{"formula": "ordered MoS₀.₂₅Se₁.₇₅", "sg": "Cm", "case": "2D form, 2L", "xc": "GGA-PBEsol", "remark": "doubtful", "ionization energy [eV]": 5.04}
{"formula": "ordered K₀.₅Na₀.₅Pd₂O₃", "sg": "R3m", "xc": "MACE-MPA-0 (machine-learned potential)", "energy of formation [eV/atom]": -0.89}
{"formula": "Ge₅Si(100) surface", "sg": "Imm2", "case": "hydrogen-terminated film, 4.0 Å thick", "xc": "PBE0@PBE", "ionization energy [eV]": 5.75}
{"formula": "Sc₂SeTe₂", "sg": "R3̄m", "case": "2D form, number of layers: 1", "xc": "PET-OMAD-S (machine-learned potential)", "remark": "doubtful: it includes the strain energy of another functional's geometry", "energy of formation [eV/atom]": -1.34}